With Boltzmann transport at a constant relaxation time (r2SCAN's bands fitted to HSE06's, with spin-orbit coupling), we obtain for Zn2PbSiAs4 (I-4) (temperature: 900, bands: hse06, doping: 19) a thermoelectric power from the band structure alone for 10¹⁹ electrons/cm³ at 900 K of -337 μV K⁻¹, a conductivity effective mass m*c for 10¹⁹ cm⁻³ n-type doping at 900 K of 0.23 m_0, an n-type complexity factor Nv*K* at 900 K and n = 10¹⁹ cm⁻³ of 2.9, an n-type PF_max (900 K, τ = 10 fs) of 31.4 μW/(cm K²), a (S²σ)_max for electron doping along the highest-PF axis (CRTA, τ = 10 fs, T = 900 K) of 37.3 μW/(cm K²) and an n-type power factor anisotropy at 900 K (best-axis peak over worst-axis value at the same doping) of 2.2.
Calculations on La3Au3Sb4 (I-43d) (temperature: 900, bands: hse06, doping: 19) with Boltzmann transport at a constant relaxation time (r2SCAN's bands fitted to HSE06's, with spin-orbit coupling) yield a thermoelectric power from the band structure alone for 10¹⁹ electrons/cm³ at 900 K of -393 μV K⁻¹, a conductivity effective mass m*c for 10¹⁹ cm⁻³ n-type doping at 900 K of 0.40 m_0, an n-type complexity factor Nv*K* at 900 K and n = 10¹⁹ cm⁻³ of 2.6, an n-type PF_max (900 K, τ = 10 fs) of 44.4 μW/(cm K²), a (S²σ)_max for electron doping along the highest-PF axis (CRTA, τ = 10 fs, T = 900 K) of 44.4 μW/(cm K²) and an n-type power factor anisotropy at 900 K (best-axis peak over worst-axis value at the same doping) of 1.0.